ordered Cd$_{0.5}$Hg$_{0.5}$S (space group P4/mmm) / PET-MAD-S 1.6 (machine-learned potential) / bulk modulus: 74 GPa
tetralithium orthosilicate (space group P$\bar{1}$) / PBEsol / volume: 9 Å³ per atom
tantalum monocarbide (space group P3m1) / r²SCAN / density of states within about 0.4 eV of the Fermi level: 0.370 states/eV per atom
GaTlTeSe (space group P4/mbm) / HSE06@PBE / calculated band gap: 0.8 eV